Task: estimate the RPBE result for a (10$\bar{1}$10)-oriented Pb$_4$GeTe$_5$ surface [No. 166].
Answer: DFT (RPBE) adsorption energy for H* 0.88 eV

Task: estimate the RPBE result for a (1 1 1)-oriented Mn$_{23}$B$_6$ surface [No. 225].
Answer: DFT (RPBE) adsorption energy for H* -0.57 eV, E$_{ads}$ of OH (RPBE) -0.80 eV and energy of adsorption of H minus that of OH using the Hammer–Hansen–Nørskov revised PBE (RPBE) functional 0.23 eV

Q: What does RPBE give for the (001) surface of Y2Ni5Cu5 [Pmmm]?
A: The DFT (RPBE) adsorption energy for H* is -0.59 eV.

Task: estimate the RPBE result for a (1 0 1)-oriented CaPtAl surface [No. 62].
Answer: DFT (RPBE) adsorption energy for H* -0.271 eV, E$_{ads}$ of CO (RPBE) -0.91 eV and energy of adsorption of H minus that of CO using the Hammer–Hansen–Nørskov revised PBE (RPBE) functional 0.64 eV

Task: estimate the RPBE result for the (0001) surface of Mn2GaC MAX phase [P63/mmc] (slab: large).
Answer: DFT (RPBE) adsorption energy for H* -0.75 eV

Task: estimate the RPBE result for a (1 1 1)-oriented fluorite-type CoSi$_2$ surface [No. 225].
Answer: DFT (RPBE) adsorption energy for H* -0.38 eV, DFT (RPBE) adsorption energy for S* -0.71 eV and RPBE adsorption energy difference E$_{ads}$(H) − E$_{ads}$(S) 0.33 eV

Q: What does RPBE give for a (1 1 0)-oriented CeNi$_2$Cu$_2$Al surface [No. 65] (slab: large)?
A: The DFT (RPBE) adsorption energy for H* is -0.65 eV, the E$_{ads}$ of OH (RPBE) is -1.64 eV and the energy of adsorption of H minus that of OH using the Hammer–Hansen–Nørskov revised PBE (RPBE) functional is 0.98 eV.

Q: What does RPBE give for a (1 0 0)-oriented B1 HfC surface (slab: large)?
A: The DFT (RPBE) adsorption energy for H* is -0.39 eV.

Q: What does RPBE give for the (111) surface of CaCu6O8 [Fm-3m]?
A: The DFT (RPBE) adsorption energy for H* is -1.61 eV, the DFT (RPBE) adsorption energy for S* is -1.82 eV and the RPBE adsorption energy difference E$_{ads}$(H) − E$_{ads}$(S) is 0.22 eV.

Task: estimate the RPBE result for a (0001)-oriented Zr$_2$InN MAX phase surface (slab: large).
Answer: DFT (RPBE) adsorption energy for H* -1.28 eV

Q: What does RPBE give for a (1 0 0)-oriented LaOsGe$_3$ surface [No. 107]?
A: The DFT (RPBE) adsorption energy for H* is -0.539 eV, the E$_{ads}$ of CO (RPBE) is -2.11 eV and the energy of adsorption of H minus that of CO using the Hammer–Hansen–Nørskov revised PBE (RPBE) functional is 1.57 eV.

Task: estimate the RPBE result for a (0 0 1)-oriented ZrVGe surface [No. 139].
Answer: DFT (RPBE) adsorption energy for H* -0.41 eV

Task: estimate the RPBE result for a (1 0 0)-oriented Hf$_4$ON surface [No. 14].
Answer: DFT (RPBE) adsorption energy for H* -0.92 eV

Task: estimate the RPBE result for the (100) surface of A15 Mo3Ge [Pm-3n].
Answer: DFT (RPBE) adsorption energy for H* -0.72 eV, E$_{ads}$ of OH (RPBE) -0.994 eV and energy of adsorption of H minus that of OH using the Hammer–Hansen–Nørskov revised PBE (RPBE) functional 0.28 eV

Task: estimate the RPBE result for W$_2$Mo$_5$ [No. 166].
Answer: DFT (RPBE) adsorption energy for H* -0.64 eV, DFT (RPBE) adsorption energy for N* -1.60 eV and RPBE adsorption energy difference E$_{ads}$(H) − E$_{ads}$(N) 0.96 eV

Q: What does RPBE give for a (10$\bar{1}$0)-oriented CaNd$_5$In$_3$ surface [No. 189]?
A: The DFT (RPBE) adsorption energy for H* is -0.96 eV.

Task: estimate the RPBE result for a (1 0 0)-oriented A15 Nb$_3$Ir surface.
Answer: DFT (RPBE) adsorption energy for H* -0.71 eV, E$_{ads}$ of OH (RPBE) -1.666 eV and energy of adsorption of H minus that of OH using the Hammer–Hansen–Nørskov revised PBE (RPBE) functional 0.96 eV

Task: estimate the RPBE result for the (101) surface of TaRh [P4/mmm].
Answer: DFT (RPBE) adsorption energy for H* -0.74 eV

Q: What does RPBE give for a (0001)-oriented Nd$_2$Hg$_7$ surface [No. 164] (remark: relaxed again to a volume 8% larger than its try's)?
A: The DFT (RPBE) adsorption energy for H* is 0.37 eV.

Q: What does RPBE give for a (0 0 1)-oriented Ta$_4$MoC$_4$ surface [No. 87]?
A: The DFT (RPBE) adsorption energy for H* is -0.28 eV.

Task: estimate the RPBE result for the (10-10) surface of Na5Ru19P12 [P-62m].
Answer: DFT (RPBE) adsorption energy for H* -0.588 eV

Task: estimate the RPBE result for a (0 0 1)-oriented V$_2$FeB$_2$ surface [No. 127] (slab: large).
Answer: DFT (RPBE) adsorption energy for H* -0.92 eV, DFT (RPBE) adsorption energy for S* -3.48 eV and RPBE adsorption energy difference E$_{ads}$(H) − E$_{ads}$(S) 2.57 eV

Q: What does RPBE give for a (1 1 0)-oriented Fe$_{11}$Si$_5$ surface [No. 221]?
A: The DFT (RPBE) adsorption energy for H* is -0.73 eV, the DFT (RPBE) adsorption energy for S* is -2.26 eV and the RPBE adsorption energy difference E$_{ads}$(H) − E$_{ads}$(S) is 1.53 eV.

Task: estimate the RPBE result for a (1 0 3)-oriented HfTi$_2$N$_2$ surface [No. 71].
Answer: DFT (RPBE) adsorption energy for H* -0.69 eV, E$_{ads}$ of OH (RPBE) -1.536 eV and energy of adsorption of H minus that of OH using the Hammer–Hansen–Nørskov revised PBE (RPBE) functional 0.84 eV